DFT results

Q: What does r2SCAN+rVV10 give for C28H22N2Nd2O18 (P-1)?
A: The shear modulus μ is 13.6 GPa, the modulus of elasticity in tension is 35.3 GPa, the Poisson coefficient is 0.30, the density ρ is 2.27 g/cm^3, the bulk modulus B is 25.7 GPa and the universal anisotropy index (5G_V/G$_R$ + K$_V$/K$_R$ − 6) is 5.8.

Q: What does DFT (r2SCAN) give for MnCu$_2$AgS$_4$ (I$\bar{4}$2m, tetragonal)?
A: The shear modulus μ is 14.7 GPa, the modulus of elasticity in tension is 41.4 GPa, the Poisson coefficient is 0.40, the density ρ is 4.58 g/cm^3, the bulk modulus B is 71.5 GPa and the universal anisotropy index (5G_V/G$_R$ + K$_V$/K$_R$ − 6) is 0.85.

Q: What does DFT (r2SCAN) give for Al$_3$Ni$_4$Nb (R$\bar{3}$m, rhombohedral)?
A: The shear modulus μ is 65.5 GPa, the modulus of elasticity in tension is 176 GPa, the Poisson coefficient is 0.34, the density ρ is 6.77 g/cm^3, the bulk modulus B is 184 GPa and the universal anisotropy index (5G_V/G$_R$ + K$_V$/K$_R$ − 6) is 1.6.

Task: estimate the DFT (r2SCAN) result for chalcopyrite SnBeAs$_2$ (I$\bar{4}$2d, tetragonal).
Answer: shear modulus μ 46.6 GPa, modulus of elasticity in tension 114 GPa, Poisson coefficient 0.22, density ρ 5.18 g/cm^3, bulk modulus B 67.9 GPa and universal anisotropy index (5G_V/G$_R$ + K$_V$/K$_R$ − 6) 0.36

Q: What does DFT (r2SCAN) give for Rh$_3$Sr$_2$ (Cmce, orthorhombic)?
A: The shear modulus μ is 27.9 GPa, the modulus of elasticity in tension is 74.8 GPa, the Poisson coefficient is 0.34, the density ρ is 7.16 g/cm^3, the bulk modulus B is 75.4 GPa and the universal anisotropy index (5G_V/G$_R$ + K$_V$/K$_R$ − 6) is 0.47.

Task: estimate the DFT (r2SCAN) result for barium tetrapolyphosphate (P1, triclinic).
Answer: shear modulus μ 25.0 GPa, modulus of elasticity in tension 65.0 GPa, Poisson coefficient 0.30, density ρ 4.05 g/cm^3, bulk modulus B 51.4 GPa and universal anisotropy index (5G_V/G$_R$ + K$_V$/K$_R$ − 6) 1.5
Measurements on Ba3P4O13 (phase not stated) find a density of 4.1 g/cm³ (Eu-doped).

Q: What does DFT (r2SCAN) give for Ga$_9$Ag$_2$Mg$_3$ (Immm, orthorhombic)?
A: The shear modulus μ is 15.1 GPa, the modulus of elasticity in tension is 42.1 GPa, the Poisson coefficient is 0.40, the density ρ is 6.02 g/cm^3, the bulk modulus B is 65.8 GPa and the universal anisotropy index (5G_V/G$_R$ + K$_V$/K$_R$ − 6) is 1.9.

Task: estimate the DFT (r2SCAN) result for NdCuSi (P63/mmc).
Answer: shear modulus μ 52.2 GPa, modulus of elasticity in tension 132 GPa, Poisson coefficient 0.27, density ρ 6.43 g/cm^3, bulk modulus B 92.7 GPa and universal anisotropy index (5G_V/G$_R$ + K$_V$/K$_R$ − 6) 0.69

Q: What does DFT (r2SCAN) give for SnAl$_4$In$_3$Ba$_2$ (P$\bar{4}$m2, tetragonal)?
A: The shear modulus μ is 27.7 GPa, the modulus of elasticity in tension is 69.7 GPa, the Poisson coefficient is 0.26, the density ρ is 5.22 g/cm^3, the bulk modulus B is 47.5 GPa and the universal anisotropy index (5G_V/G$_R$ + K$_V$/K$_R$ − 6) is 0.55.

Q: What does DFT (r2SCAN) give for Rh$_2$Ge (Pnma, orthorhombic)?
A: The shear modulus μ is 75.2 GPa, the modulus of elasticity in tension is 203 GPa, the Poisson coefficient is 0.35, the density ρ is 11.1 g/cm^3, the bulk modulus B is 218 GPa and the universal anisotropy index (5G_V/G$_R$ + K$_V$/K$_R$ − 6) is 0.39.
In experiments on it, the density is 11.4 g/cm³ (PbCl2 type, pycnometry).

Q: What does DFT (r2SCAN) give for In$_2$Ni$_3$Sr (P6/mmm, hexagonal)?
A: The shear modulus μ is 49.5 GPa, the modulus of elasticity in tension is 126 GPa, the Poisson coefficient is 0.27, the density ρ is 7.40 g/cm^3, the bulk modulus B is 89.3 GPa and the universal anisotropy index (5G_V/G$_R$ + K$_V$/K$_R$ − 6) is 0.13.

Q: What does r2SCAN+rVV10 give for Bi$_3$Sb (R3m, rhombohedral)?
A: The shear modulus μ is 18.7 GPa, the modulus of elasticity in tension is 47.7 GPa, the Poisson coefficient is 0.28, the density ρ is 9.06 g/cm^3, the bulk modulus B is 32.5 GPa and the universal anisotropy index (5G_V/G$_R$ + K$_V$/K$_R$ − 6) is 2.4.

Task: estimate the DFT (r2SCAN) result for Pt$_2$Mg$_3$Sr$_2$ (C2/m, monoclinic).
Answer: shear modulus μ 25.2 GPa, modulus of elasticity in tension 64.8 GPa, Poisson coefficient 0.28, density ρ 6.18 g/cm^3, bulk modulus B 48.7 GPa and universal anisotropy index (5G_V/G$_R$ + K$_V$/K$_R$ − 6) 0.37

Task: estimate the DFT (r2SCAN) result for Cu$_2$YCa (Amm2, orthorhombic).
Answer: shear modulus μ 15.9 GPa, modulus of elasticity in tension 43.3 GPa, Poisson coefficient 0.36, density ρ 4.75 g/cm^3, bulk modulus B 49.4 GPa and universal anisotropy index (5G_V/G$_R$ + K$_V$/K$_R$ − 6) 2.0

Task: estimate the DFT (r2SCAN) result for Ba$_2$CaH$_6$P$_4$O$_{16}$ (P2$_1$/c, monoclinic).
Answer: shear modulus μ 26.1 GPa, modulus of elasticity in tension 68.0 GPa, Poisson coefficient 0.30, density ρ 3.41 g/cm^3, bulk modulus B 54.2 GPa and universal anisotropy index (5G_V/G$_R$ + K$_V$/K$_R$ − 6) 0.45

Task: estimate the r2SCAN+rVV10 result for Ba2PtSe (R-3m).
Answer: shear modulus μ 21.4 GPa, modulus of elasticity in tension 54.7 GPa, Poisson coefficient 0.28, density ρ 6.69 g/cm^3, bulk modulus B 41.4 GPa and universal anisotropy index (5G_V/G$_R$ + K$_V$/K$_R$ − 6) 1.4